Computed values

We ran DFT-r2SCAN on rhombohedral hafnium zirconium carbide (HfZr₃C₂) (space group No. 166) and found that its shear modulus G is 74 GPa and its Young's modulus (Y) is 189 GPa. When tetragonal Sc₂Ir₅SiB₂ (space group No. 127) is calculated with DFT-r2SCAN, the net magnetic moment μ is 0.00 μ_B/atom. When the (10-11) surface of δ′-NbN (space group P63/mmc) is calculated with DFT-PBEsol, the E_vac − E_F is 3.85 eV. When NbN (phase not stated) is measured, the work function is 3.92 eV. We ran DFT-r2SCAN on monoclinic potassium osmium oxide (K₃Os₂O₈) (space group No. 12) and found that its elongation of the equilibrium crystal habit is 1.1, its equilibrium crystal shape (ECS) flatness is 1.013, its Wulff area fraction of the main facet family is 26 %, its Wulff-averaged surface energy is 0.24 J/m^2, its ΔE_f (5 nm particle) is -1.438 eV/atom and its Wulff shape sphericity Ψ is 0.93. We ran DFT-r2SCAN on tetragonal BeIn₂SiN₄ (space group No. 121) and found that its B_0 is 173 GPa. We ran DFT-r2SCAN on a (111)-oriented surface of orthorhombic tantalum boride (Ta₅B₆) (space group No. 65) and found that its E_vac − E_F is 4.33 eV. When a (211)-oriented surface of orthorhombic Ga₂O₃ (gallium sesquioxide) (space group No. 60) is calculated with DFT-r2SCAN, the E_surf is 1.34 J/m^2. When tetragonal Sr₂GaTaO₆ (strontium gallium tantalate) (space group No. 87) is calculated with HSE06 with spin-orbit coupling where it matters, over all directions, the effective mass of electrons is 1.58 m_e. When TiMn2 (space group P63/mmc) is calculated with DFT-r2SCAN, the mass per unit volume is 6.13 g cm⁻³, the ΔE vs. competing phases is -44 meV per atom, the cohesive energy is 3.84 eV/atom and the DOS at E_F is 0.56 per eV per atom. When hydrogen at an interstitial site in rhombohedral hafnium nitride (Hf₃N) (space group No. 167) is calculated with DFT-r2SCAN, the E_bind (single H interstitial) is 0.58 eV, the relaxation volume of one H interstitial is 0.7 Å3 and the M_tot(host cell + one H atom) − M_tot(host cell) is 0.00 Bohr magnetons. We ran HSE06 with spin-orbit coupling where it matters, at 300 K on rhombohedral Ca₃Al₂O₆ (C3A) (space group No. 148) (carriers: electrons) and found that its conduction-band DOS effective mass from HSE06 is 0.45 m_e. We ran r2SCAN+rVV10 on rhombohedral calcium gallium iodide (CaGa₂I₆) (space group No. 148) (remark: with most of the surface rearranged) and found that its Wulff-averaged surface energy is 0.19 J/m^2, its equilibrium crystal shape (ECS) flatness is 1, its elongation of the equilibrium crystal habit is 1.254 and its ΔE_f (5 nm particle) is -0.870 eV/atom.